DFT results

Tl13Sb5O2 (P2/c) by r2SCAN+rVV10 => calculated energy band gap 0.00 eV
cubic TaAlPbSrO<sub>6</sub> (F-43m, #216) by hybrid DFT (HSE06) => calculated energy band gap 4.65 eV
monoclinic NiCo<sub>2</sub>Ge<sub>3</sub> (C2/m, #12) by DFT (r2SCAN) => calculated energy band gap 0.00 eV
orthorhombic GaZn<sub>2</sub>HgAsSe<sub>3</sub> (Pmm2, #25) by DD-r2SCANH with spin-orbit coupling => calculated energy band gap 1.28 eV